DFT results

[DFT-HSE06] Ti₃In₃Al₂ (space group P-62m) (remark: without LO-TO splitting): highest optical phonon frequency at Γ = 324 cm^-1